Calculated properties

Cs2AgCuBr4 (Fddd) by r2SCAN+rVV10 -> calculated smallest valence-to-conduction band separation at the same k-point 2.26 eV
Na6O(SO4)2 (Fm-3m) by r2SCAN meta-GGA -> average partial charge on sodium by Bader partitioning 0.88 e, average partial charge on sulfur by Bader partitioning 4.07 e, average partial charge on oxygen by Bader partitioning -1.49 e
C12H10CuN12 (P-1) by r2SCAN+rVV10 -> H 1s orbital occupancy per atom 0.6, H 1s-band center vs. VBM (occupied states) -6.76 eV
HfTiW (Imma) by r2SCAN meta-GGA -> formation energy from the elements 0.02 eV/atom
Sc3Fe7Cu2 (R-3m) by r2SCAN meta-GGA -> bulk modulus K 117 GPa
K2Ag2HfTe4 (C222) by r2SCAN+rVV10 -> formation energy from the elements -0.83 eV/atom
MgZrIr2 (Fm-3m) by r2SCAN meta-GGA -> DOS at the Fermi level 0.079 per eV per atom
La2Au3Zn4Al (P-4m2) by r2SCAN meta-GGA -> mean atoms-in-molecules (AIM) basin volume for La 22.5 Å³, mean atoms-in-molecules (AIM) basin volume for Au 26.3 Å³, mean atoms-in-molecules (AIM) basin volume for Zn 16.5 Å³, mean atoms-in-molecules (AIM) basin volume for Al 14.5 Å³
Rb2K3TlF6 (C2/m) by r2SCAN meta-GGA -> effective mass of electrons along the crystallographic b axis 0.36 m₀
Ta2NiZn3 (P6_3/mmc) by r2SCAN meta-GGA -> reflectivity at 450 nm 49 %, reflectivity at 550 nm 50 %, reflectivity at 633 nm 55 %, reflectivity at 650 nm 55 %
Ba3RuO6 (C2/m) by r2SCAN meta-GGA -> average partial charge on barium by Bader partitioning 1.57 e, average partial charge on ruthenium by Bader partitioning 2.27 e, average partial charge on oxygen by Bader partitioning -1.16 e
LiCuMgF6 (P4_2nm) by r2SCAN meta-GGA -> Cu 3d orbital occupancy per atom 8.7, Cu 3d-band center vs. VBM (occupied states) -3.02 eV, F 2p orbital occupancy per atom 5.7, F 2p-band center vs. VBM (occupied states) -1.78 eV